DFT results

[DFT (PBE)] monoclinic TaSbO5 (Pm, no. 6): lowest optical phonon at the zone centre (negative if imaginary) = 55.83 cm⁻¹
[SevenNet-0 (machine-learned potential)] monoclinic RuTaNbO6 (C2/m, no. 12): lowest optical phonon at the zone centre (negative if imaginary) = 11.81 cm⁻¹
[DFT (PBE)] LiAlO2 (P3m1): lowest optical phonon at the zone centre (negative if imaginary) = 172.2 cm⁻¹, mean electronic relative permittivity = 3.075, long-wavelength refractive index (mean over directions) = 1.754; vs experiment: LiAlO2 (orthorhombic, Pna21): refractive index 1.604 (at 589 nm, least principal value)
[MACE-MPA-0 (machine-learned potential)] CdZnSSe (P3m1), on the lattice of HgZnSSe: lowest optical phonon at the zone centre (negative if imaginary) = 46.29 cm⁻¹